First-principles data

## a-SiO2 with an OH site density of 4.1 sites/nm², methoxytrimethylsilane adsorbed, 1.45 nm² cell, gas at 10 Pa
transition-state theory on r2SCAN+rVV10 results
remark: not checked against measurements; one patch of a glass that a learned potential made; the slab has a lower form
common logarithm of the fraction of sites occupied by the intact molecule at equilibrium at 250 °C, disregarding reactions: -4.8